Simulation summary

r2SCAN+rVV10 gives CsYTe3O8 (R-3) a shear modulus of elasticity of 30 GPa and a Young's modulus (Y) of 74 GPa. DFT (r2SCAN) gives Ba2RhGe (R3m) a shear modulus of elasticity of 5 GPa and a Young's modulus (Y) of 14 GPa. DFT (r2SCAN) predicts that Ca4Al2Si2O11 (C2) has a shear modulus of elasticity of 89 GPa and a Young's modulus (Y) of 223 GPa. r2SCAN+U predicts that Mg4FeO5 (C2/m) has a shear modulus of elasticity of 93 GPa and a Young's modulus (Y) of 233 GPa. DFT (r2SCAN) gives Fe5Ga2B2 (Cmce) a shear modulus of elasticity of 43 GPa and a Young's modulus (Y) of 118 GPa. DFT (r2SCAN) gives Zn2TeS (I-42d) a shear modulus of elasticity of 30 GPa and a Young's modulus (Y) of 78 GPa. DFT (r2SCAN) gives ZrTi2 (P6/mmm) a shear modulus of elasticity of 50 GPa and a Young's modulus (Y) of 128 GPa. DFT (r2SCAN) gives Zr2V2C3 (C2/m) a shear modulus of elasticity of 135 GPa and a Young's modulus (Y) of 332 GPa. r2SCAN+U predicts that Sr4V4O11 (Pm) has a shear modulus of elasticity of 79 GPa and a Young's modulus (Y) of 200 GPa. r2SCAN+U predicts that Fe17O18 (P-1) has a shear modulus of elasticity of 64 GPa and a Young's modulus (Y) of 171 GPa. DFT (r2SCAN) gives CuGeSiP3 (Cm) a shear modulus of elasticity of 60.5 GPa and a Young's modulus (Y) of 150 GPa. DFT (r2SCAN) predicts that Ti3CO (C2/c) has a shear modulus of elasticity of 101 GPa and a Young's modulus (Y) of 257 GPa.